Computed values

| Compound | Case | Method | Remark | ²⁷Al quadrupolar coupling constant [MHz] | Integrated spin magnetization in the atom's Voronoi volume [electrons] |
|---|---|---|---|---|---|
| sapphire (Al<sub>2</sub>O<sub>3</sub>) | Pt interstitial defect (Pt<sub>i</sub>), charge -1, spin 1/2, about C1 symmetry, nucleus: Al with 4 O at 1.77 to 2.00 Å, 2.29 Å from the atom with the most spin | DD-PBE0 on HSE06 geometries | this charge is never the stable one | -11.8 | 0.052 |
| AlN | Ti–C defect pair (TiAl–CN), charge +1, spin 1/2, about C3v symmetry, nucleus: Al with 4 N at 1.89 to 1.90 Å, 2.97 Å from the atom with the most spin | PBEsol on HSE06 geometries | - | 1.51 | -0.001 |